Crystal	Space group	System	Method	Remark	Highest phonon wavenumber at q = 0 (without LO–TO splitting) [cm^-1]
ordered MgS$_{0.2}$Se$_{0.8}$	Immm	+2.4% axial strain in the [010] direction	r2SCAN	without LO-TO splitting	327
Ba$_{2}$TlTaO$_{6}$	Fm$\bar{3}$m	-1.6% axial strain in the [001] direction	PBEsol	without LO-TO splitting	812
FeGaSn	F$\bar{4}$3m	-	PET-OMat-S (machine-learned potential)	not the ground state; without LO-TO splitting	193
In$_{6}$PSb$_{5}$	C222	[100]–[010] shear strain: +2.25%	PET-MAD-S 1.6+D3(BJ) (machine-learned potential)	without LO-TO splitting	288
Heusler ZrPd$_{2}$Al	-	(001)-plane biaxial strain: +3%	MACE-MPA-0 (machine-learned potential)	without LO-TO splitting	244
AuCuIn$_{2}$Se$_{4}$	I$\bar{4}$	-	PBEsol	without LO-TO splitting	209
SnNbGe$_{2}$	Pmc2$_{1}$	-	r2SCAN	without LO-TO splitting	259
Ba$_{10}$CaLa	I4/mmm	(100)-plane biaxial strain: -2%	PBEsol	without LO-TO splitting	120
HfAu$_{2}$	I4/mmm	-	MACE-MPA-0 (machine-learned potential)	without LO-TO splitting	149
Cs$_{2}$LiRhCl$_{6}$	P$\bar{3}$m1	-	r2SCAN	without LO-TO splitting	340
NaAgGa2Te4	I-4	-1.5% biaxial strain in the (001) plane	r2SCAN	without LO-TO splitting	205
Ni$_{2}$AgAu	P2/m	-	SevenNet-0 (machine-learned potential)	without LO-TO splitting	238
HfPdCuIn	F$\bar{4}$3m	-	LDA	without LO-TO splitting	166
NaAlS2	R-3m	on the lattice of AgAlS2	PBEsol	without LO-TO splitting	494
Sc$_{3}$Bi$_{2}$AgSe$_{8}$	R3m	-	r2SCAN	without LO-TO splitting	284
CsTlHfF$_{6}$	P312	-	PET-MAD-S 1.6 (machine-learned potential)	without LO-TO splitting	567
Ta$_{3}$Ir	Pm$\bar{3}$n	in the unit cell of Mo$_{3}$Ir	PBEsol	without LO-TO splitting	301
Mo$_{2}$Ag$_{2}$Cu	I4mm	+2.4% [001] uniaxial strain, lateral dimensions fixed	r2SCAN	without LO-TO splitting	205
Ca3AlN	Pm-3m	on the lattice of Ca3GaN	r2SCAN	without LO-TO splitting	306
AsSeF	P2$_{1}$/m	-	HSE06+D3(BJ)	without LO-TO splitting	609
BaIrGe$_{2}$	R$\bar{3}$m	-	HSE12s	without LO-TO splitting	196
Sr$_{3}$Ga$_{2}$O$_{6}$	I4/mmm	-	PBEsol	without LO-TO splitting	640
ordered GaP$_{0.6}$Sb$_{0.4}$	R3m	(11$\bar{2}$0)-plane biaxial strain: +1%	PBEsol	without LO-TO splitting	348
Ba$_{3}$Sc$_{2}$ZrO$_{9}$	P$\bar{3}$m1	(11$\bar{2}$0)-plane biaxial strain: +1.5%	r2SCAN	without LO-TO splitting	691